First-principles data

Calculations on the reaction HfCp(NMe2)3 → Hf(C5H5)(NMe2)2* + NMe2* (HfCp(NMe2)3 = (cyclopentadienyl)tris(dimethylamido)hafnium) on a-MoO3 with 4.1 OH/nm² (Mo native oxide model) (lateral cell area: 1.46 nm²) with rev-vdW-DF2//r2SCAN+rVV10 (remark: r2SCAN+rVV10 missed its lab check on barriers; a lower path may exist; an electron probably moves on adsorption; one patch of a glass that a learned potential made; the path was followed in a higher electronic state) yield an activation barrier from the adsorbed state of 0.56 eV. Calculations on the etch step Cl2(g) → Cl (held as an anion, near the surface but with no covalent bond to it) + Cl (on a further Si and a further Si), with the surface's Si-Si parted (the first reaction of Cl2 near the Si-Si back bond of (*Si)SiCl3; once the site has reacted with 2 Cl2) on Si(100)-(2×1), with one Cl on each dimer atom (1.18 nm² cell) with RPBE//r2SCAN+rVV10 (remark: r2SCAN+rVV10 missed its lab check on barriers; a higher saddle may lie on the way; another bond may react more easily; includes the strain of a crowded layer) yield an activation energy from the adsorbed state of 1.51 eV, a transition state energy with respect to the separated reactants of 1.66 eV, an activation energy of the reverse reaction of 0.26 eV and an overall barrier (largest rise from any state to a later one) of 1.66 eV. Calculations on the reaction MoO2Br* + H2 → MoHO2* + HBr on amorphous Si3N4 (4.3 NH2 and 4.3 NH per nm²) with MoO2Br2 chemisorbed at a surface N-H site as N-MoO2Br* after loss of HBr (lateral cell area: 1.16 nm²) with ωB97M-V//r2SCAN+rVV10 (remark: not checked against measurements; its edge-sharing tetrahedra may be unusually reactive; one patch of a glass that a learned potential made; the precursor's own reaction is doubtful; the slab has a lower form) yield an activation barrier from the adsorbed state of 1.14 eV, an ETS relative to the separated reactants of 1.02 eV and a reaction energy between isolated reactants and isolated products of 1.26 eV. With rev-vdW-DF2//r2SCAN+rVV10, we obtain for the reaction SiPh(OMe)3 → SiPh(OMe)2* + OMe* (SiPh(OMe)3 = trimethoxy(phenyl)silane) on amorphous Al2O3 with 7.2 OH per nm² (2.22 nm² cell) (remark: r2SCAN+rVV10 missed its lab check on barriers; one patch of a glass that a learned potential made; the slab has a lower form) an activation barrier from the adsorbed state of 1.08 eV and an ETS relative to the separated reactants of -0.40 eV. With ωB97M-V//r2SCAN+rVV10, we obtain for the reaction O-H* + Ru(PhEt)(Et-chd) → O-Ru(PhEt)(Et-chd·H)* (Ru(PhEt)(Et-chd) = (1-ethyl-1,4-cyclohexadiene)(ethylbenzene)ruthenium) at a full inhibitor layer of acetic acid (bound by AcOH + OH* → C2H3O2* + H2O; 0.7 per nm²) on methylated amorphous SiO2 with 2.8 Si-CH3/nm² and 1.4 OH/nm² (model of SiOCH) (lateral cell area: 1.45 nm²) (remark: not checked against measurements; crowded by its periodic images; one patch of a glass that a learned potential made; the slab may have a lower form) an activation barrier from the adsorbed state of 1.94 eV. With rev-vdW-DF2//r2SCAN+rVV10, we obtain for the etch step *HfF4 + *O + HF(g) + H2O(g) → *HfF4-F + *O-H + H2O(g) (HF splitting its H-F bond over HfF4 and O, with H2O as the proton's relay) on amorphous HfO2 with 6.7 F/nm² (Hf site with initial d(Hf–O) = 1.96, 2.03, 2.03 Å and d(Hf–F) = 2.16, 2.18, 2.25, 2.43 Å, 1.19 nm² supercell) (remark: not checked against measurements; a barrierless path may exist; a higher saddle may lie on the way; one patch of a glass that a learned potential made; one site of one small amorphous model; the saddle covers only a later part of the step; the surface is metastable, as it has a lower form) an activation energy from the adsorbed state of 0.21 eV and a transition state energy with respect to the separated reactants of -1.52 eV. With RPBE//r2SCAN+rVV10, we obtain for the reaction CH3* + H* → CH4(g) (recombinative desorption) at an adatom and the nearest rest atom (Si-CH3 and Ge-H) on otherwise clean adatom-reconstructed Si(111)-2×2 surface (1.54 nm² slab cell) (remark: r2SCAN+rVV10 missed its lab check on barriers) an activation energy of 2.84 eV and a reverse reaction barrier relative to the adsorbed product state of 2.21 eV. Calculations on the reaction O-H* + Ru(EtCp)2 → O-Ru(EtCp)* + EtCpH (Ru(EtCp)2 = bis(ethylcyclopentadienyl)ruthenium) at a full inhibitor layer of (dimethylamino)trimethylsilane (bound by SiMe3(NMe2) + H* → SiC3H9* + C2H7N; 3.9 per nm²), less one molecule per cell, on amorphous Ta2O5 with 4.7 OH per nm² (1.27 nm² cell) with ωB97M-V//r2SCAN+rVV10 (remark: not checked against measurements; crowded by its periodic images; one patch of a glass that a learned potential made; the slab has a lower form) yield an activation barrier from the adsorbed state of 2.70 eV. Calculations on the reaction [C2H3O2]* + Ru(EtCp)(dmpd) → dmpd* + [C2H3O2]Ru(EtCp)* (Ru(EtCp)(dmpd) = (2,4-dimethylpentadienyl)(ethylcyclopentadienyl)ruthenium) at a full inhibitor layer of acetic acid (bound by AcOH → C2H3O2* + ½ H2; 5.6 per nm²) on TiN (100), bare (lateral cell area: 1.78 nm²) with optB88-vdW//r2SCAN+rVV10 (remark: not checked against measurements; from a constrained structure, not a true saddle; its electronic state is in doubt) yield an activation barrier from the adsorbed state of 5.66 eV. Calculations on the reaction Si2H6(g) → SiH3* + SiH3* (dissociative adsorption) at the two atoms of one dimer (bare Si and bare Si) on H-terminated Si0.75Ge0.25(001)-(2×1) apart from the reaction site (2.41 nm² slab cell) with HSE06-D3(BJ)//r2SCAN+rVV10 with a CCSD(T) cluster correction (remark: r2SCAN+rVV10 missed its lab check on barriers; one random arrangement of the alloy) yield an activation energy from the adsorbed state of 0.47 eV, an ETS relative to separated reactants of 0.04 eV, an activation energy of the reverse reaction of 2.78 eV and an overall energy barrier (largest rise from any state to a later one) of 0.47 eV. With optB88-vdW//r2SCAN+rVV10, we obtain for the reaction NH2* + AcOH → OAc* + NH3 (AcOH = acetic acid) on AlN(0001) with 0.75 ML NH2 + 0.25 ML NH3 on the surface Al atoms (lateral cell area: 1.00 nm²) (remark: r2SCAN+rVV10 missed its lab check on barriers; a lower path may exist; the polar slab has an unscreened field) an activation barrier from the adsorbed state of 2.87 eV, an ETS relative to the separated reactants of 2.26 eV and a largest on-path barrier, referenced to a local minimum along the path of 3.00 eV. Calculations on the etch step SOCl2(g) → Cl (on 1 Mg) + SOCl (on 2 Mg and 1 O) (SOCl2 breaking its S-Cl bond) on unpassivated MgO(100) surface (periodic slab with a lateral area of 1.41 nm²) with RPBE//r2SCAN+rVV10 (remark: not checked against measurements; a lower path may exist) yield an activation energy from the adsorbed state of 0.72 eV, a TS energy relative to isolated reactants of 0.86 eV, a reverse barrier height of 1.18 eV and an overall energy barrier (largest rise from any state to a later one) of 0.86 eV. Calculations on the reaction PH3(g) + H* → PH2* + H2(g) (exchange with a surface group; the two bonds swap partners) at a surface Sn atom next to Ge on hydrogen-terminated Ge(001)-2×1 surface (2.56 nm² slab cell) with HSE06-D3(BJ)//r2SCAN+rVV10 (remark: not checked against measurements) yield an activation energy from the adsorbed state of 1.76 eV, an ETS relative to separated reactants of 1.50 eV, a reverse reaction barrier relative to the adsorbed product state of 2.06 eV and a ΔE‡_overall, largest rise from any state to a subsequent one, desorption step included of 1.76 eV. Calculations on the etch step XeF2(g) → F (on 3 Pd) + XeF (on 1 Pd) (XeF2 breaking its Xe-F bond) on clean Pd(111) slab (lateral cell area of 1.05 nm²) with r2SCAN+rVV10 (remark: not checked against measurements; no saddle was found; r2SCAN+rVV10's magnetism here may be an artefact) yield an energy barrier from the start of the reaction path of 0.00 eV. Calculations on the reaction Ge2H6(g) → Ge2H5* + H* (dissociative adsorption) at the two atoms of one dimer (bare Ge and bare Ge) on H/Ge(001)-(2×1), H-covered everywhere but the reaction site (2.56 nm² slab cell) with HSE06-D3(BJ)//r2SCAN+rVV10 (remark: r2SCAN+rVV10 missed its lab check on barriers) yield an activation energy from the adsorbed state of 0.63 eV, an ETS relative to separated reactants of -0.11 eV, an activation energy of the reverse reaction of 2.09 eV and an overall energy barrier (largest rise from any state to a later one) of 0.63 eV. Calculations on the reaction SiMe3(NMe2) → C5H14NSi* + H* (by C-H scission, with the H going to the surface's Cl; SiMe3(NMe2) = (dimethylamino)trimethylsilane) on Cu(100), with half a layer of Cl in fourfold hollows (c(2×2)) (1.01 nm² cell) with rev-vdW-DF2//r2SCAN+rVV10 (remark: r2SCAN+rVV10 missed its lab check on barriers) yield an activation barrier from the adsorbed state of 1.94 eV and an ETS relative to the separated reactants of 1.39 eV. With PBE0-D3(BJ) on r2SCAN+rVV10 geometries, we obtain for the reaction Si-O + H2O → Si-OH + H-O of one molecule with one Si-O bond in a-SiOC (9 at.% C, H-free, Si42C10O64 supercell) (site-averaged over 3 representative bonds) (remark: barely checked against measurements; the glass is a bond-switching model; probably about 0.2 eV too low, to judge by coupled cluster on molecules; at some sites the attacked bond doesn't fully break; at some sites it includes the molecule's move from another atom, where it may react more easily) an activation energy relative to the molecule's lowest-energy state next to the bond of 1.56 eV. Calculations on the reaction SiMe3(NEt2) → C7H18NSi* + H* (by C-H scission; SiMe3(NEt2) = (diethylamino)trimethylsilane) on W(110) (clean surface) (lateral cell area: 1.13 nm²) with RPBE//r2SCAN+rVV10 (remark: r2SCAN+rVV10 missed its lab check on barriers) yield an activation barrier from the adsorbed state of 0.68 eV and an ETS relative to the separated reactants of 1.70 eV.